Q: What does PW91 give for HfN in P63/mmc (+3.6% uniaxial strain along [0001])?
A: The density of states within about 0.2 eV of the Fermi level is 0.296 states/eV per atom.

Q: What does LAK give for LaNaO<sub>6</sub>Ru<sub>2</sub> in No. 121?
A: The density of states within about 0.2 eV of the Fermi level is 0.271 states/eV per atom, the spin polarisation near the Fermi level is -97.51 % and the largest spin moment on one atom is 1.405 μB.

Q: What does PBEsol give for CN<sub>2</sub>Ta<sub>2</sub>W in No. 38 ((100) plane strained biaxially by +0.8%)?
A: The density of states within about 0.2 eV of the Fermi level is 0.060 states/eV per atom, the energy relative to the unstrained cell is 3.420 meV/atom and the mean in-plane stress, positive in tension is 6.558 GPa.

Task: estimate the PBEsol result for Al<sub>5</sub>IrNi<sub>2</sub>Ru<sub>2</sub> in No. 99.
Answer: density of states within about 0.2 eV of the Fermi level 0.452 states/eV per atom

Q: What does PBEsol give for Co<sub>2</sub>GeNiSi in No. 156?
A: The density of states within about 0.2 eV of the Fermi level is 0.779 states/eV per atom.

Task: estimate the optB86b-vdW result for ordered Ba<sub>0.5</sub>Sr<sub>0.5</sub>MnO<sub>3</sub> in No. 225 (remark: not the ground state; doubtful).
Answer: density of states within about 0.2 eV of the Fermi level 0.330 states/eV per atom and spin polarisation near the Fermi level 96.23 %

Task: estimate the SCAN result for ordered Hf<sub>0.5</sub>Ti<sub>0.5</sub>N in No. 123 (at a pressure of 4 GPa).
Answer: density of states within about 0.2 eV of the Fermi level 0.382 states/eV per atom and mean Fermi velocity 7.865 10⁵ m/s

Task: estimate the PBEsol result for OV<sub>4</sub> in No. 221 (constrained to the V<sub>4</sub>N lattice).
Answer: density of states within about 0.2 eV of the Fermi level 1.295 states/eV per atom

Task: estimate the PBEsol result for CoNiS<sub>4</sub>Sn in No. 8.
Answer: density of states within about 0.2 eV of the Fermi level 0.400 states/eV per atom

Q: What does PBE give for Bi<sub>3</sub>Sn<sub>5</sub> in No. 160?
A: The density of states within about 0.2 eV of the Fermi level is 0.507 states/eV per atom.

Q: What does PBE give for ZrTiSi2 in P21/m?
A: The density of states within about 0.2 eV of the Fermi level is 0.288 states/eV per atom.

Q: What does AM05 give for BaSrRu2O6 in Imm2 (+3% uniaxial strain along [010], other dimensions held)?
A: The density of states within about 0.2 eV of the Fermi level is 0.742 states/eV per atom, the spin polarisation near the Fermi level is -1.66 % and the largest spin moment on one atom is 0.808 μB.